Computed values

Task: estimate the r2SCAN+rVV10 result for TaPdBaKO$_{6}$ [P6$_{3}$mc].
Answer: bulk modulus K 156 GPa

Task: estimate the r2SCAN+rVV10 result for AlZn$_{2}$Mg$_{5}$SbTe$_{7}$ [Pmm2].
Answer: bulk modulus K 43 GPa

Q: What does r2SCAN meta-GGA give for Be$_{3}$Zn$_{2}$Si$_{5}$N$_{10}$ [Pc]?
A: The bulk modulus K is 224 GPa.

Task: estimate the r2SCAN+rVV10 result for Ag2Pt3HfSe6 [P-3m1].
Answer: bulk modulus K 68 GPa

Q: What does r2SCAN meta-GGA give for Ti$_{6}$Mg$_{18}$O$_{23}$ [Pmmm]?
A: The bulk modulus K is 176 GPa.

Q: What does r2SCAN meta-GGA give for Sc$_{3}$O [P$\bar{3}$m1]?
A: The bulk modulus K is 80 GPa.

Task: estimate the r2SCAN+U+rVV10 result for Mg$_{2}$CuO$_{3}$ [P4/nmm].
Answer: bulk modulus K 170 GPa

Task: estimate the r2SCAN meta-GGA result for Hf2Co2SbAs [I-42d].
Answer: bulk modulus K 160 GPa

Q: What does r2SCAN meta-GGA give for AlBeZnPN$_{4}$ [P2$_{1}$/c]?
A: The bulk modulus K is 209 GPa.

Q: What does r2SCAN meta-GGA give for TaTi$_{2}$C$_{2}$N [P$\bar{3}$m1]?
A: The bulk modulus K is 296 GPa.

Q: What does r2SCAN meta-GGA give for Nb2Mo2O11 [P21/c]?
A: The bulk modulus K is 131 GPa.

Q: What does r2SCAN meta-GGA give for cubic SrTiO3 [Pm-3m]?
A: The bulk modulus K is 189 GPa.
Experimentally, SrTiO3 (Pm-3m) has a bulk modulus of 176 GPa (298 K, isothermal).

Task: estimate the r2SCAN meta-GGA result for TiFeY$_{2}$O$_{6}$ [P2$_{1}$/c].
Answer: bulk modulus K 188 GPa

Q: What does r2SCAN meta-GGA give for TmNi4P2 [P42/mnm]?
A: The bulk modulus K is 188 GPa.

Task: estimate the r2SCAN meta-GGA result for SrIr2BeB [I4mm].
Answer: bulk modulus K 97 GPa

Task: estimate the r2SCAN meta-GGA result for TaTi$_{3}$C$_{4}$ [I4/mmm].
Answer: bulk modulus K 284 GPa